Computed values

According to r²SCAN, Hf5ZrS3 (space group R3) has a shear sound speed (polycrystalline) of 2.519 km/s and a Debye temperature from elastic constants of 311.1 K. According to PET-MAD-S 1.6 (machine-learned potential), Mg2CdY3Cu3 (space group Amm2) has a shear sound speed (polycrystalline) of 2.208 km/s and a Debye temperature from elastic constants of 265.9 K. At the PET-OMat-S (machine-learned potential) level, BaSrW2O8 (space group I-4) shows a shear sound speed (polycrystalline) of 2.037 km/s and a Debye temperature from elastic constants of 266.3 K. At the MACE-MPA-0 (machine-learned potential) level, Ag2ZnCoTeO6 (space group C2) shows a shear sound speed (polycrystalline) of 1.926 km/s and a Debye temperature from elastic constants of 263.1 K. According to PET-OMat-S (machine-learned potential), Hf11ZrFe2Ni2 (space group Amm2) has a shear sound speed (polycrystalline) of 1.965 km/s and a Debye temperature from elastic constants of 245.7 K. According to MACE-MPA-0 (machine-learned potential), Li3MgW2Pd18 (space group I4mm) has a shear sound speed (polycrystalline) of 2.344 km/s and a Debye temperature from elastic constants of 314.8 K. According to PET-OMat-S (machine-learned potential), AlGa3N2PSb (space group Imm2) has a shear sound speed (polycrystalline) of 3.094 km/s and a Debye temperature from elastic constants of 394.9 K. At the SevenNet-l3i5 (machine-learned potential) level, Cd4FeOTe3Se (space group P1) shows a shear sound speed (polycrystalline) of 1.337 km/s and a Debye temperature from elastic constants of 146.8 K. At the PET-OMat-S (machine-learned potential) level, Ba3Au3In6SiGe2 (space group Fmm2) shows a shear sound speed (polycrystalline) of 1.749 km/s and a Debye temperature from elastic constants of 194.9 K. At the PET-OMat-S+D3(BJ) (machine-learned potential) level, Zn2Hg3SeTe4 (space group C2) shows a shear sound speed (polycrystalline) of 1.522 km/s and a Debye temperature from elastic constants of 162.0 K. At the MACE-MPA-0 (machine-learned potential) level, Sr6Te3S2Se (space group C2) shows a shear sound speed (polycrystalline) of 2.328 km/s and a Debye temperature from elastic constants of 238.3 K. According to MACE-MPA-0 (machine-learned potential), Cs8S2TeSe (space group C2/m) has a shear sound speed (polycrystalline) of 1.382 km/s and a Debye temperature from elastic constants of 124.4 K.